formula; symmetry; case; functional; remark; work function Φ [eV]
InAlBSb₃(010) surface; Imm2; 6.2 Å thick film; v2-sregTM; doubtful; 4.8
BaIrPdIn₂(100) surface; P4/nmm; 4.7 Å thick film; GGA-PBEsol; -; 2.7
Ag₄In(10-11) surface; R-3m; 7.7 Å thick film; HSE; -; 4.0
CoPt₂Ni(100) surface; I4/mmm; 9.4 Å thick film; MVS; -; 5.0
BaNiCu₂(11-20) surface; R3m; 8.3 Å thick film; r²SCAN; -; 2.7
ScZr4Cu; P4/mmm; (101) surface, 12.3 Å film; HSE; -; 3.3
PtPd₃Au₂(101) surface; P4/mmm; 13.6 Å thick film; r²SCAN; -; 5.1
TiIrPt(10-10) surface; P6₃/mmc; 11.3 Å thick film; GGA-PBEsol; -; 3.9